Computed values

Au segregated at the Σ9 (114)[11̄0] symmetric tilt grain boundary in bcc Mo (X_Mo substitutional at the GB, distance to GB plane 2.1 Å, one X atom per 0.84 nm²) was studied in r2SCAN (remark: this method missed its lab check), where its energy of the segregated solute minus that of the solute on a substitutional site in bulk Mo equals -0.77 eV. Within r2SCAN, Ge at the coincidence interface of Mo(001) with TiN(001) (substituting on the most compressed Mo site, one solute atom per 0.79 nm², matched at 8:9 surface cells, rotated by 45°, TiN strained by -0.7% and -0.7%) (remark: not checked against measurements; an idealized interface, with no sites tried inside the TiN) is found to have an energy of the segregated solute minus that of the solute on a substitutional site in bulk Mo of -0.09 eV. Within r2SCAN, Zr at the coincidence interface of Mo(110) with O-terminated α-quartz SiO2(0001) (one solute atom per 1.19 nm², matched at 17:6 surface cells, rotated by 4.7°, SiO2 strained by -0.9% and -4.3%) (remark: not checked against measurements; an idealized interface, with no sites tried inside the SiO2; the partner has distorted) is found to have a segregation energy at the most stable site, relative to a substitutional site in bulk Mo (negative = favorable segregation) of -1.99 eV.